Computed values

[r2SCAN ΔSCF on r2SCAN+rVV10 geometries] clean Rh(111) surface, surface Rh atom (bonded to 9 Rh, and to O and C of the adsorbate; level with the adsorbate-free surface's top heavy atom; one of 2 alike) beside intact adsorbed dicobalt hexacarbonyl tert-butylacetylene, at a coverage of 1.01/nm² (remark: its lab check passed, but had no case like this; at best metastable, as a reacted form is lower): core-level Rh 3d5/2 binding energy (from the Fermi level, calibrated to one measured line) = 307.00 eV, core-level Rh 3d5/2 binding-energy shift (relative to the substrate's own line) = -0.22 eV, initial-state part of the Rh 3d5/2 shift (relative to the substrate's own line) = -0.28 eV, final-state (screening) part of the Rh 3d5/2 shift (relative to the substrate's own line) = 0.06 eV